DFT results

With DFT (PBEsol), we obtain for RbKC2O2 (Cmcm) (+3% uniaxial strain along [010], other dimensions held) a calculated smallest direct gap of 2.151 eV.
With HSEsol, we obtain for HfZrS2Se2 (P2/m, monoclinic) a calculated smallest direct gap of 1.299 eV.
Calculations on silver tetrachloroaurate (AgAuCl4) (C2/m, monoclinic) with rev-vdW-DF2 yield a calculated smallest direct gap of 0.823 eV.
Calculations on Sc4C3 (I-43d, cubic) (+0.5% (001) biaxial strain) with hybrid DFT (HSE06) yield a calculated smallest direct gap of 1.046 eV, an E_strained − E_unstrained of 0.479 meV/atom and an avg. in-plane stress (+ = tension) of 1.234 GPa.
With hybrid DFT (HSE06), we obtain for MnAlB (C2/m, monoclinic) (ε_biax = +3.6% in the (001) plane, all other strains zero) a calculated smallest direct gap of 0.993 eV, an E_strained − E_unstrained of 37.55 meV/atom and an avg. in-plane stress (+ = tension) of 15.09 GPa.
Calculations on YSc2GaN4 (Cm, monoclinic) with DFT (LDA) yield a calculated smallest direct gap of 1.292 eV.
Calculations on MgZnSSe (R3m, rhombohedral) (ε_biax = +2% in the (10-10) plane, all other strains zero) with HSE06@PBE yield a calculated smallest direct gap of 2.729 eV.
Calculations on KNiO6I (P312) with mTASK yield a calculated smallest direct gap of 2.080 eV.